compound; space group; system; theory; remark; calculated band gap [eV]; expt.
MgHf2In3; Cmmm, orthorhombic; (100) facet, 4.2 Å film; r2SCAN+SOC; -; 0.00; -
BaMgPdAl; R3m; (11-20) surface, 11.2 Å film; r2SCAN+SOC; -; 0.00; -
In2TeSe; Cm, monoclinic; -; DFT (LDA); -; 0.49; -
Ti2Pt; I4/mmm; (100) surface, 11.0 Å film; r2SCAN+SOC; -; 0.00; -
Cu4SiGeTe6; Cm, monoclinic; -; hybrid DFT (HSE06); -; 0.00; -
LuAlLa6O2; Pmma; -; DFT-PBEsol; -; 0.00; -
MgMoF6; C2/m, monoclinic; 2D sheet, 2 layers; rVV10; doubtful: the gap is so narrow that the bands may be crossed or inverted; 0.14; -
Mn2GeBr6; C2/m, monoclinic; 2D sheet, 1 layer; rMS-RPBEl; -; 2.65; -
Fe3As; Pm-3m; (111) surface, 6.2 Å film; hybrid DFT (HSE06); -; 0.00; -
Ta2Mo3; R-3m, rhombohedral; -; HSE12s; -; 0.00; -
CsK2InBr4; I4/mmm, tetragonal; -; r2SCAN-L; -; 2.81; -
W2O3Br4; C2/m, monoclinic; -; hybrid DFT (HSE06); -; 0.00; -
TiRh3; P63/mmc; (0001) surface, 10.8 Å film; hybrid DFT (HSE06); -; 0.00; bulk TiRh3 (Pm-3m): band gap 0 eV (a metal, no gap)
FePd3Cu; Cmcm, orthorhombic; (010) facet, 8.9 Å film; PBEsol+DMFT; -; 0.00; -
GeBiSbTe4; P21/m, monoclinic; -; optB88-vdW; -; 0.48; GeBiSbTe4 (trigonal, R-3m): band gap 0.2 eV
MgAl2Se3S; Cm; -; DFT (r2SCAN); -; 2.64; -
VPd2Au2; I4/mmm, tetragonal; (110) facet, 5.9 Å film; hybrid DFT (HSE06); -; 0.00; -
BaBi2F12; P-1, triclinic; -; HISS; -; 5.81; -
Hf2CrN3; Immm; (001) surface, 13.8 Å film; PBEsol+DMFT; -; 0.00; -
GaAl4PAs4; Imm2, orthorhombic; (100) facet, 6.0 Å film; HSE12s+SOC; -; 0.93; -
Ga2BN2P; Imm2; (100) surface, 6.4 Å film; DFT (r2SCAN); -; 2.06; -
Ir2O2F3; C2/c, monoclinic; (001) facet, 10.8 Å film; DFT (LDA); -; 0.00; -
V2Co2Zn; P4/mbm, tetragonal; -; hybrid DFT (HSE06); -; 0.00; -
NiAu4Zn3; P4/mmm, tetragonal; -; hybrid DFT (HSE06); -; 0.00; -
MoPd4; R-3m, rhombohedral; (10-11) facet, 4.7 Å film; hybrid DFT (HSE06); -; 0.00; -
MgPd2As; Cmcm; (001) surface, 14.4 Å film; DFT (r2SCAN); -; 0.00; -
CoNi3Pt4Se16; P1; -; rVV10; -; 0.00; -
TiNi4; I4/m, tetragonal; (110) facet, 11.9 Å film; hybrid DFT (HSE06); -; 0.00; -
UPb2; Cmmm, orthorhombic; -; HLE17; -; 0.00; -
Mg2CuAl; P4mm; (110) surface, 8.5 Å film; DFT (r2SCAN); -; 0.00; -
Sc2PBi; P63/mmc, hexagonal; (11-20) facet, 3.8 Å film; DFT (r2SCAN); -; 0.89; -
Zr2CoNiSb2; I-42d, tetragonal; -; hybrid DFT (HSE06); -; 0.00; -